Relaxed structures from a DFT study of Ir(C2H4)2Cp adsorbed on Ir(111) precovered with 1.9 (Cp) per nm²

They can include metastable forms and reference structures, such as a clean host or a free molecule. Learned potentials proposed many of the starting structures, and made any amorphous part.

A slab (C24H28Ir151), relaxed in rev-vdW-DF2 with the first 100 atoms held:
203
Lattice="13.643 0 0 -6.8215 11.8152 0 0 0 32.5" pbc="T T F"
Ir 1.364 0.788 6
Ir 4.093 0.788 6
Ir 6.821 0.788 6
Ir 9.55 0.788 6
Ir 12.279 0.788 6
Ir 0 3.151 6
Ir 2.729 3.151 6
Ir 5.457 3.151 6
Ir 8.186 3.151 6
Ir 10.914 3.151 6
Ir -1.364 5.514 6
Ir 1.364 5.514 6
Ir 4.093 5.514 6
Ir 6.822 5.514 6
Ir 9.55 5.514 6
Ir -2.729 7.877 6
Ir 0 7.877 6
Ir 2.729 7.877 6
Ir 5.457 7.877 6
Ir 8.186 7.877 6
Ir -4.093 10.24 6
Ir -1.364 10.24 6
Ir 1.364 10.24 6
Ir 4.093 10.24 6
Ir 6.822 10.24 6
Ir 0 0 8.228
Ir 2.729 0 8.228
Ir 5.457 0 8.228
Ir 8.186 0 8.228
Ir 10.914 0 8.228
Ir -1.364 2.363 8.228
Ir 1.364 2.363 8.228
Ir 4.093 2.363 8.228
Ir 6.822 2.363 8.228
Ir 9.55 2.363 8.228
Ir -2.729 4.726 8.228
Ir 0 4.726 8.228
Ir 2.729 4.726 8.228
Ir 5.457 4.726 8.228
Ir 8.186 4.726 8.228
Ir -4.093 7.089 8.228
Ir -1.364 7.089 8.228
Ir 1.364 7.089 8.228
Ir 4.093 7.089 8.228
Ir 6.821 7.089 8.228
Ir -5.457 9.452 8.228
Ir -2.729 9.452 8.228
Ir 0 9.452 8.228
Ir 2.729 9.452 8.228
Ir 5.457 9.452 8.228
Ir 0 1.575 10.456
Ir 2.729 1.575 10.456
Ir 5.457 1.575 10.456
Ir 8.186 1.575 10.456
Ir 10.914 1.575 10.456
Ir -1.364 3.938 10.456
Ir 1.364 3.938 10.456
Ir 4.093 3.938 10.456
Ir 6.822 3.938 10.456
Ir 9.55 3.938 10.456
Ir -2.729 6.301 10.456
Ir 0 6.301 10.456
Ir 2.729 6.301 10.456
Ir 5.457 6.301 10.456
Ir 8.186 6.301 10.456
Ir -4.093 8.665 10.456
Ir -1.364 8.665 10.456
Ir 1.364 8.665 10.456
Ir 4.093 8.665 10.456
Ir 6.821 8.665 10.456
Ir -5.457 11.027 10.456
Ir -2.729 11.027 10.456
Ir 0 11.027 10.456
Ir 2.729 11.027 10.456
Ir 5.457 11.027 10.456
Ir 1.364 0.788 12.684
Ir 4.093 0.788 12.684
Ir 6.821 0.788 12.684
Ir 9.55 0.788 12.684
Ir 12.279 0.788 12.684
Ir 0 3.151 12.684
Ir 2.729 3.151 12.684
Ir 5.457 3.151 12.684
Ir 8.186 3.151 12.684
Ir 10.914 3.151 12.684
Ir -1.364 5.514 12.684
Ir 1.364 5.514 12.684
Ir 4.093 5.514 12.684
Ir 6.822 5.514 12.684
Ir 9.55 5.514 12.684
Ir -2.729 7.877 12.684
Ir 0 7.877 12.684
Ir 2.729 7.877 12.684
Ir 5.457 7.877 12.684
Ir 8.186 7.877 12.684
Ir -4.093 10.24 12.684
Ir -1.364 10.24 12.684
Ir 1.364 10.24 12.684
Ir 4.093 10.24 12.684
Ir 6.822 10.24 12.684
Ir 2.732 0.018 14.905
Ir 5.455 0.02 14.905
Ir -1.361 2.365 14.891
Ir 1.381 2.357 14.916
Ir 4.092 2.364 14.916
Ir 6.804 2.357 14.916
Ir 9.547 2.365 14.892
Ir -2.726 4.732 14.884
Ir 0.006 4.742 14.912
Ir 2.737 4.731 14.92
Ir 5.452 4.729 14.92
Ir 8.182 4.745 14.914
Ir -1.345 7.081 14.906
Ir 1.365 7.089 14.915
Ir 4.093 7.08 14.921
Ir 6.82 7.089 14.916
Ir 9.531 7.081 14.904
Ir 0.017 9.441 14.907
Ir 2.717 9.439 14.914
Ir 5.47 9.44 14.916
Ir 8.171 9.44 14.905
Ir -2.731 9.454 14.906
Ir -6.814 11.811 14.882
Ir 1.361 11.81 14.883
Ir 4.093 11.81 14.889
Ir 1.328 3.918 17.04
Ir 6.86 3.916 17.043
Ir -4.063 8.682 17.048
Ir -1.395 8.682 17.045
Ir 4.093 8.706 17.041
Ir -2.729 10.993 17.048
Ir -0.023 1.561 17.072
Ir 8.206 1.562 17.07
Ir 10.913 1.576 17.09
Ir -1.387 3.925 17.07
Ir 4.091 3.942 17.139
Ir 9.57 3.927 17.069
Ir -2.73 6.28 17.061
Ir 2.731 6.3 17.138
Ir 5.455 6.3 17.139
Ir -5.479 11.04 17.069
Ir 0.019 11.041 17.063
Ir 2.729 11.055 17.072
Ir 5.458 11.055 17.07
Ir 2.69 1.565 17.279
Ir 5.491 1.563 17.283
Ir -0.031 6.278 17.277
Ir 8.215 6.28 17.28
Ir 1.369 8.703 17.279
Ir 6.812 8.702 17.281
C 4.088 3.367 19.192
C 2.231 6.589 19.191
C 5.956 6.582 19.193
C 3.345 1.088 19.315
C 4.835 1.089 19.316
C 2.902 2.456 19.276
C 5.275 2.458 19.277
C 0.852 6.014 19.275
C 7.338 6.012 19.278
C -0.115 7.079 19.313
C 8.3 7.08 19.316
C 2.035 8.072 19.276
C 6.148 8.065 19.278
C 0.628 8.371 19.313
C 7.553 8.369 19.317
H 1.95 2.791 19.692
H 6.228 2.795 19.691
H 9.872 3.663 19.734
H 0.663 5.023 19.691
H 7.532 5.021 19.694
H 2.799 8.731 19.693
H 5.38 8.72 19.695
H 2.774 0.27 19.756
H 5.406 0.272 19.759
H 4.088 4.247 19.847
H 5.194 6.141 19.848
H 2.995 6.15 19.845
H -1.106 6.989 19.759
H 9.293 6.993 19.76
H 0.205 9.273 19.758
H 7.973 9.273 19.76
H 5.337 11.333 19.823
H 2.662 11.538 19.839
H -0.527 2.474 19.911
H -1.642 3.915 20.032
H 8.623 2.441 20.263
C -1.22 3.039 20.545
C 9.504 3.027 20.551
C 4.72 11.494 20.71
C 3.305 11.606 20.719
Ir 10.973 1.786 21.439
C 9.704 3.409 21.92
C -1.055 3.058 21.971
C 5.187 11.724 22.049
C 9.705 0.073 22.069
H 10.234 4.345 22.13
H 8.675 0.19 22.4
H -0.229 2.499 22.422
H 6.227 11.704 22.366
H -1.337 3.948 22.54
H 8.951 3.16 22.674
C 10.87 0.111 22.908
H 10.887 0.24 23.986

A slab (C24H28Ir151), relaxed in rev-vdW-DF2 with the first 100 atoms held:
203
Lattice="13.643 0 0 -6.8215 11.8152 0 0 0 32.5" pbc="T T F"
Ir 1.364 0.788 6
Ir 4.093 0.788 6
Ir 6.821 0.788 6
Ir 9.55 0.788 6
Ir 12.279 0.788 6
Ir 0 3.151 6
Ir 2.729 3.151 6
Ir 5.457 3.151 6
Ir 8.186 3.151 6
Ir 10.914 3.151 6
Ir -1.364 5.514 6
Ir 1.364 5.514 6
Ir 4.093 5.514 6
Ir 6.822 5.514 6
Ir 9.55 5.514 6
Ir -2.729 7.877 6
Ir 0 7.877 6
Ir 2.729 7.877 6
Ir 5.457 7.877 6
Ir 8.186 7.877 6
Ir -4.093 10.24 6
Ir -1.364 10.24 6
Ir 1.364 10.24 6
Ir 4.093 10.24 6
Ir 6.822 10.24 6
Ir 0 0 8.228
Ir 2.729 0 8.228
Ir 5.457 0 8.228
Ir 8.186 0 8.228
Ir 10.914 0 8.228
Ir -1.364 2.363 8.228
Ir 1.364 2.363 8.228
Ir 4.093 2.363 8.228
Ir 6.822 2.363 8.228
Ir 9.55 2.363 8.228
Ir -2.729 4.726 8.228
Ir 0 4.726 8.228
Ir 2.729 4.726 8.228
Ir 5.457 4.726 8.228
Ir 8.186 4.726 8.228
Ir -4.093 7.089 8.228
Ir -1.364 7.089 8.228
Ir 1.364 7.089 8.228
Ir 4.093 7.089 8.228
Ir 6.821 7.089 8.228
Ir -5.457 9.452 8.228
Ir -2.729 9.452 8.228
Ir 0 9.452 8.228
Ir 2.729 9.452 8.228
Ir 5.457 9.452 8.228
Ir 0 1.575 10.456
Ir 2.729 1.575 10.456
Ir 5.457 1.575 10.456
Ir 8.186 1.575 10.456
Ir 10.914 1.575 10.456
Ir -1.364 3.938 10.456
Ir 1.364 3.938 10.456
Ir 4.093 3.938 10.456
Ir 6.822 3.938 10.456
Ir 9.55 3.938 10.456
Ir -2.729 6.301 10.456
Ir 0 6.301 10.456
Ir 2.729 6.301 10.456
Ir 5.457 6.301 10.456
Ir 8.186 6.301 10.456
Ir -4.093 8.665 10.456
Ir -1.364 8.665 10.456
Ir 1.364 8.665 10.456
Ir 4.093 8.665 10.456
Ir 6.821 8.665 10.456
Ir -5.457 11.027 10.456
Ir -2.729 11.027 10.456
Ir 0 11.027 10.456
Ir 2.729 11.027 10.456
Ir 5.457 11.027 10.456
Ir 1.364 0.788 12.684
Ir 4.093 0.788 12.684
Ir 6.821 0.788 12.684
Ir 9.55 0.788 12.684
Ir 12.279 0.788 12.684
Ir 0 3.151 12.684
Ir 2.729 3.151 12.684
Ir 5.457 3.151 12.684
Ir 8.186 3.151 12.684
Ir 10.914 3.151 12.684
Ir -1.364 5.514 12.684
Ir 1.364 5.514 12.684
Ir 4.093 5.514 12.684
Ir 6.822 5.514 12.684
Ir 9.55 5.514 12.684
Ir -2.729 7.877 12.684
Ir 0 7.877 12.684
Ir 2.729 7.877 12.684
Ir 5.457 7.877 12.684
Ir 8.186 7.877 12.684
Ir -4.093 10.24 12.684
Ir -1.364 10.24 12.684
Ir 1.364 10.24 12.684
Ir 4.093 10.24 12.684
Ir 6.822 10.24 12.684
Ir 2.731 0.018 14.905
Ir 5.455 0.02 14.905
Ir -1.361 2.365 14.891
Ir 1.381 2.357 14.917
Ir 4.092 2.364 14.916
Ir 6.803 2.357 14.915
Ir 9.547 2.365 14.892
Ir -2.727 4.732 14.884
Ir 0.005 4.742 14.912
Ir 2.737 4.731 14.92
Ir 5.451 4.729 14.92
Ir 8.181 4.745 14.914
Ir -1.346 7.081 14.906
Ir 1.365 7.089 14.915
Ir 4.093 7.08 14.921
Ir 6.82 7.089 14.916
Ir 9.531 7.081 14.904
Ir 0.017 9.441 14.907
Ir 2.717 9.439 14.914
Ir 5.47 9.44 14.916
Ir 8.171 9.44 14.905
Ir -2.731 9.454 14.906
Ir -6.814 11.811 14.883
Ir 1.36 11.81 14.883
Ir 4.093 11.81 14.889
Ir 1.328 3.918 17.04
Ir 6.86 3.916 17.042
Ir -4.063 8.682 17.048
Ir -1.395 8.682 17.045
Ir 4.093 8.706 17.041
Ir -2.729 10.993 17.048
Ir -0.024 1.562 17.073
Ir 8.205 1.562 17.07
Ir 10.912 1.576 17.09
Ir -1.387 3.925 17.07
Ir 4.091 3.942 17.138
Ir 9.57 3.928 17.069
Ir -2.731 6.28 17.061
Ir 2.731 6.3 17.138
Ir 5.454 6.3 17.139
Ir -5.479 11.04 17.069
Ir 0.019 11.041 17.063
Ir 2.729 11.055 17.072
Ir 5.457 11.055 17.07
Ir 2.69 1.564 17.279
Ir 5.49 1.563 17.283
Ir -0.032 6.278 17.277
Ir 8.214 6.28 17.28
Ir 1.369 8.703 17.279
Ir 6.812 8.702 17.281
C 4.086 3.367 19.192
C 2.229 6.588 19.191
C 5.953 6.584 19.193
C 3.345 1.088 19.315
C 4.835 1.089 19.316
C 2.901 2.455 19.276
C 5.274 2.459 19.277
C 0.849 6.014 19.275
C 7.335 6.013 19.278
C -0.117 7.08 19.312
C 8.298 7.08 19.317
C 2.034 8.07 19.276
C 6.147 8.067 19.278
C 0.627 8.372 19.313
C 7.553 8.37 19.316
H 1.948 2.789 19.691
H 6.226 2.798 19.691
H 9.795 3.658 19.721
H 0.658 5.023 19.692
H 7.528 5.022 19.694
H 2.799 8.729 19.693
H 5.38 8.724 19.695
H 2.774 0.269 19.755
H 5.407 0.273 19.759
H 4.085 4.248 19.847
H 2.992 6.148 19.845
H 5.191 6.144 19.847
H -1.108 6.991 19.758
H 9.29 6.992 19.761
H 0.205 9.274 19.758
H 7.974 9.273 19.759
H 5.338 11.37 19.845
H 2.66 11.511 19.817
H -0.578 2.522 19.97
H -1.73 3.938 20.046
H 8.564 2.398 20.201
C 9.42 3.005 20.522
C -1.303 3.077 20.578
C 4.704 11.517 20.722
C 3.287 11.595 20.708
Ir 10.894 1.795 21.442
C 9.569 3.38 21.899
C -1.182 3.111 22.008
C 9.657 0.052 22.05
H 10.066 4.328 22.133
C 5.142 11.759 22.068
H 8.619 0.146 22.363
H 6.178 11.764 22.403
H -0.356 2.577 22.489
H 8.802 3.102 22.629
H -1.501 3.999 22.558
C 10.807 0.118 22.909
H 10.803 0.248 23.987

A slab (C24H28Ir151), relaxed in rev-vdW-DF2 with the first 100 atoms held:
203
Lattice="13.643 0 0 -6.8215 11.8152 0 0 0 32.5" pbc="T T F"
Ir 1.364 0.788 6
Ir 4.093 0.788 6
Ir 6.821 0.788 6
Ir 9.55 0.788 6
Ir 12.279 0.788 6
Ir 0 3.151 6
Ir 2.729 3.151 6
Ir 5.457 3.151 6
Ir 8.186 3.151 6
Ir 10.914 3.151 6
Ir -1.364 5.514 6
Ir 1.364 5.514 6
Ir 4.093 5.514 6
Ir 6.822 5.514 6
Ir 9.55 5.514 6
Ir -2.729 7.877 6
Ir 0 7.877 6
Ir 2.729 7.877 6
Ir 5.457 7.877 6
Ir 8.186 7.877 6
Ir -4.093 10.24 6
Ir -1.364 10.24 6
Ir 1.364 10.24 6
Ir 4.093 10.24 6
Ir 6.822 10.24 6
Ir 0 0 8.228
Ir 2.729 0 8.228
Ir 5.457 0 8.228
Ir 8.186 0 8.228
Ir 10.914 0 8.228
Ir -1.364 2.363 8.228
Ir 1.364 2.363 8.228
Ir 4.093 2.363 8.228
Ir 6.822 2.363 8.228
Ir 9.55 2.363 8.228
Ir -2.729 4.726 8.228
Ir 0 4.726 8.228
Ir 2.729 4.726 8.228
Ir 5.457 4.726 8.228
Ir 8.186 4.726 8.228
Ir -4.093 7.089 8.228
Ir -1.364 7.089 8.228
Ir 1.364 7.089 8.228
Ir 4.093 7.089 8.228
Ir 6.821 7.089 8.228
Ir -5.457 9.452 8.228
Ir -2.729 9.452 8.228
Ir 0 9.452 8.228
Ir 2.729 9.452 8.228
Ir 5.457 9.452 8.228
Ir 0 1.575 10.456
Ir 2.729 1.575 10.456
Ir 5.457 1.575 10.456
Ir 8.186 1.575 10.456
Ir 10.914 1.575 10.456
Ir -1.364 3.938 10.456
Ir 1.364 3.938 10.456
Ir 4.093 3.938 10.456
Ir 6.822 3.938 10.456
Ir 9.55 3.938 10.456
Ir -2.729 6.301 10.456
Ir 0 6.301 10.456
Ir 2.729 6.301 10.456
Ir 5.457 6.301 10.456
Ir 8.186 6.301 10.456
Ir -4.093 8.665 10.456
Ir -1.364 8.665 10.456
Ir 1.364 8.665 10.456
Ir 4.093 8.665 10.456
Ir 6.821 8.665 10.456
Ir -5.457 11.027 10.456
Ir -2.729 11.027 10.456
Ir 0 11.027 10.456
Ir 2.729 11.027 10.456
Ir 5.457 11.027 10.456
Ir 1.364 0.788 12.684
Ir 4.093 0.788 12.684
Ir 6.821 0.788 12.684
Ir 9.55 0.788 12.684
Ir 12.279 0.788 12.684
Ir 0 3.151 12.684
Ir 2.729 3.151 12.684
Ir 5.457 3.151 12.684
Ir 8.186 3.151 12.684
Ir 10.914 3.151 12.684
Ir -1.364 5.514 12.684
Ir 1.364 5.514 12.684
Ir 4.093 5.514 12.684
Ir 6.822 5.514 12.684
Ir 9.55 5.514 12.684
Ir -2.729 7.877 12.684
Ir 0 7.877 12.684
Ir 2.729 7.877 12.684
Ir 5.457 7.877 12.684
Ir 8.186 7.877 12.684
Ir -4.093 10.24 12.684
Ir -1.364 10.24 12.684
Ir 1.364 10.24 12.684
Ir 4.093 10.24 12.684
Ir 6.822 10.24 12.684
Ir 2.73 -0.001 14.889
Ir 10.914 0.001 14.916
Ir 1.355 2.369 14.899
Ir 4.098 2.367 14.886
Ir 6.827 2.379 14.914
Ir 9.561 2.369 14.935
Ir 12.26 2.355 14.907
Ir -0.002 4.74 14.908
Ir 2.73 4.75 14.907
Ir 5.476 4.721 14.905
Ir 8.183 4.727 14.914
Ir 10.91 4.719 14.901
Ir -1.353 7.074 14.918
Ir 1.366 7.085 14.914
Ir 4.083 7.08 14.919
Ir 6.833 7.08 14.908
Ir 9.536 7.081 14.913
Ir -2.723 9.445 14.891
Ir 0.013 9.443 14.898
Ir 8.183 9.447 14.882
Ir 2.729 9.454 14.917
Ir 5.455 9.468 14.914
Ir -1.355 11.812 14.892
Ir 1.378 11.813 14.901
Ir 6.799 11.806 14.904
Ir 8.148 1.55 17.041
Ir 0.036 1.59 17.047
Ir 5.445 6.307 17.045
Ir 4.131 8.643 17.043
Ir 2.727 1.572 17.072
Ir 5.437 1.562 17.074
Ir -1.373 3.944 17.067
Ir 1.371 3.896 17.051
Ir 4.086 3.91 17.059
Ir 9.566 3.951 17.144
Ir -2.717 6.313 17.056
Ir -4.09 8.694 17.075
Ir -1.391 8.691 17.054
Ir 1.349 8.68 17.144
Ir 6.847 8.683 17.065
Ir -5.437 11.018 17.063
Ir -2.731 11.027 17.083
Ir -0.012 11.025 17.069
Ir 2.705 11.024 17.147
Ir 10.915 1.591 17.271
Ir 6.792 3.916 17.287
Ir -0.033 6.294 17.274
Ir 2.754 6.29 17.278
Ir 8.194 6.343 17.277
Ir 5.489 11.003 17.284
C 9.049 4.24 19.195
C 1.353 8.098 19.195
C 3.23 11.295 19.194
C 10.244 0.96 19.269
C 11.647 1.27 19.314
C 7.661 3.675 19.278
C 6.704 4.751 19.312
C 8.861 5.722 19.274
C 0.615 5.818 19.314
C 2.105 5.821 19.313
C 7.458 6.036 19.311
C 0.171 7.184 19.276
C 2.542 7.191 19.275
C 4.613 10.727 19.278
C 5.574 11.798 19.317
H 9.47 1.606 19.682
H 7.463 2.69 19.705
H 9.638 6.375 19.676
H -0.785 7.523 19.679
H 3.494 7.53 19.688
H 4.804 9.736 19.691
H 12.065 2.175 19.757
H 5.712 4.678 19.76
H 0.045 4.997 19.752
H 2.674 5.004 19.759
H 7.044 6.945 19.75
H 1.343 8.982 19.844
H 2.464 10.859 19.848
H 6.566 11.718 19.763
H 9.816 3.807 19.85
H -2.268 10.156 20.216
H -4.844 10.956 20.232
C 5.025 0.53 20.343
C 2.807 1.244 20.312
H 1.924 1.875 20.258
C -2.614 11.186 20.255
C -3.982 11.618 20.303
H 6.113 0.536 20.361
C 4.171 1.688 20.392
H 4.505 2.723 20.407
Ir 3.717 0.508 22.221
H -5.446 11.056 22.794
H 6.016 1.748 22.976
H 3.864 2.991 23.347
H -3.318 9.813 23.294
C -4.676 11.533 23.407
C 5.206 1.264 23.532
C 3.971 1.969 23.723
C -3.457 10.826 23.681
H 1.744 0.412 24.148
H 5.558 0.563 24.292
H 3.39 1.778 24.631
H -2.948 11.003 24.633

A slab (C24H28Ir151), relaxed in rev-vdW-DF2 with the first 100 atoms held:
203
Lattice="13.643 0 0 -6.8215 11.8152 0 0 0 32.5" pbc="T T F"
Ir 1.364 0.788 6
Ir 4.093 0.788 6
Ir 6.821 0.788 6
Ir 9.55 0.788 6
Ir 12.279 0.788 6
Ir 0 3.151 6
Ir 2.729 3.151 6
Ir 5.457 3.151 6
Ir 8.186 3.151 6
Ir 10.914 3.151 6
Ir -1.364 5.514 6
Ir 1.364 5.514 6
Ir 4.093 5.514 6
Ir 6.822 5.514 6
Ir 9.55 5.514 6
Ir -2.729 7.877 6
Ir 0 7.877 6
Ir 2.729 7.877 6
Ir 5.457 7.877 6
Ir 8.186 7.877 6
Ir -4.093 10.24 6
Ir -1.364 10.24 6
Ir 1.364 10.24 6
Ir 4.093 10.24 6
Ir 6.822 10.24 6
Ir 0 0 8.228
Ir 2.729 0 8.228
Ir 5.457 0 8.228
Ir 8.186 0 8.228
Ir 10.914 0 8.228
Ir -1.364 2.363 8.228
Ir 1.364 2.363 8.228
Ir 4.093 2.363 8.228
Ir 6.822 2.363 8.228
Ir 9.55 2.363 8.228
Ir -2.729 4.726 8.228
Ir 0 4.726 8.228
Ir 2.729 4.726 8.228
Ir 5.457 4.726 8.228
Ir 8.186 4.726 8.228
Ir -4.093 7.089 8.228
Ir -1.364 7.089 8.228
Ir 1.364 7.089 8.228
Ir 4.093 7.089 8.228
Ir 6.821 7.089 8.228
Ir -5.457 9.452 8.228
Ir -2.729 9.452 8.228
Ir 0 9.452 8.228
Ir 2.729 9.452 8.228
Ir 5.457 9.452 8.228
Ir 0 1.575 10.456
Ir 2.729 1.575 10.456
Ir 5.457 1.575 10.456
Ir 8.186 1.575 10.456
Ir 10.914 1.575 10.456
Ir -1.364 3.938 10.456
Ir 1.364 3.938 10.456
Ir 4.093 3.938 10.456
Ir 6.822 3.938 10.456
Ir 9.55 3.938 10.456
Ir -2.729 6.301 10.456
Ir 0 6.301 10.456
Ir 2.729 6.301 10.456
Ir 5.457 6.301 10.456
Ir 8.186 6.301 10.456
Ir -4.093 8.665 10.456
Ir -1.364 8.665 10.456
Ir 1.364 8.665 10.456
Ir 4.093 8.665 10.456
Ir 6.821 8.665 10.456
Ir -5.457 11.027 10.456
Ir -2.729 11.027 10.456
Ir 0 11.027 10.456
Ir 2.729 11.027 10.456
Ir 5.457 11.027 10.456
Ir 1.364 0.788 12.684
Ir 4.093 0.788 12.684
Ir 6.821 0.788 12.684
Ir 9.55 0.788 12.684
Ir 12.279 0.788 12.684
Ir 0 3.151 12.684
Ir 2.729 3.151 12.684
Ir 5.457 3.151 12.684
Ir 8.186 3.151 12.684
Ir 10.914 3.151 12.684
Ir -1.364 5.514 12.684
Ir 1.364 5.514 12.684
Ir 4.093 5.514 12.684
Ir 6.822 5.514 12.684
Ir 9.55 5.514 12.684
Ir -2.729 7.877 12.684
Ir 0 7.877 12.684
Ir 2.729 7.877 12.684
Ir 5.457 7.877 12.684
Ir 8.186 7.877 12.684
Ir -4.093 10.24 12.684
Ir -1.364 10.24 12.684
Ir 1.364 10.24 12.684
Ir 4.093 10.24 12.684
Ir 6.822 10.24 12.684
Ir 2.732 0.013 14.914
Ir 5.46 0.004 14.919
Ir -1.363 2.361 14.885
Ir 1.387 2.353 14.905
Ir 4.093 2.365 14.916
Ir 6.807 2.36 14.903
Ir 9.541 2.361 14.892
Ir -2.733 4.731 14.884
Ir 0.006 4.731 14.899
Ir 2.749 4.717 14.909
Ir 5.448 4.729 14.933
Ir 8.181 4.744 14.914
Ir -1.365 7.112 14.905
Ir 1.367 7.104 14.909
Ir 4.1 7.083 14.9
Ir 6.823 7.09 14.914
Ir 9.533 7.085 14.905
Ir -2.721 9.443 14.92
Ir -0.001 9.449 14.915
Ir 2.717 9.437 14.918
Ir 5.474 9.444 14.915
Ir 8.177 9.443 14.905
Ir -6.813 11.809 14.883
Ir 1.353 11.806 14.897
Ir 4.088 11.811 14.894
Ir 6.859 3.914 17.044
Ir 1.328 3.953 17.044
Ir -0.008 6.259 17.049
Ir -4.084 8.67 17.049
Ir -2.763 11.008 17.041
Ir -0.026 1.57 17.065
Ir 5.477 1.57 17.149
Ir 8.201 1.575 17.073
Ir 10.917 1.583 17.082
Ir -1.366 3.931 17.067
Ir 9.567 3.927 17.071
Ir -2.725 6.27 17.063
Ir 2.734 6.306 17.062
Ir 5.439 6.316 17.146
Ir 4.081 8.677 17.054
Ir -5.486 11.045 17.072
Ir 0.017 11.043 17.145
Ir 2.758 11.054 17.056
Ir 5.456 11.056 17.069
Ir 2.693 1.551 17.28
Ir 4.085 3.955 17.277
Ir 8.209 6.28 17.284
Ir -1.394 8.653 17.27
Ir 1.396 8.656 17.278
Ir 6.81 8.706 17.282
C 4.947 1.843 19.195
C 5.947 6.609 19.199
C 0.011 10.451 19.195
C 3.566 1.272 19.276
C 2.6 2.339 19.316
C 4.751 3.323 19.274
C 3.346 3.629 19.316
C 7.327 6.029 19.281
C 8.296 7.091 19.319
C 6.15 8.09 19.282
C -0.75 8.175 19.308
C 0.739 8.167 19.314
C 7.557 8.385 19.319
C -1.181 9.548 19.271
C 1.19 9.532 19.281
H 3.378 0.277 19.684
H 9.689 3.881 19.681
H 5.524 3.967 19.691
H 7.522 5.04 19.701
H 5.384 8.753 19.689
H -2.134 9.889 19.682
H 2.144 9.861 19.694
H 10.335 0.053 19.809
H 5.717 1.409 19.847
H 1.605 2.255 19.757
H 2.922 4.531 19.759
H 5.174 6.182 19.85
H 9.286 6.995 19.767
H 1.302 7.342 19.751
H -1.322 7.358 19.751
H 7.981 9.29 19.755
H 0.022 11.335 19.846
H 12.968 0.482 19.94
H -0.593 3.739 19.995
H 8.748 2.422 20.245
H -2.06 4.802 20.206
C 9.461 3.208 20.522
C 10.888 0.27 20.724
C -1.412 4.04 20.659
C 12.286 0.504 20.79
Ir 11.165 2.405 21.48
C 9.531 3.68 21.877
C 10.337 0.429 22.048
C 12.607 0.834 22.15
C -1.243 4.02 22.085
H 9.817 4.723 22.056
H 9.293 0.286 22.323
H -0.042 1.068 22.523
H -0.295 3.672 22.506
H 8.838 3.288 22.628
H -1.741 4.771 22.704
C 11.41 0.742 22.947
H 11.34 0.864 24.024
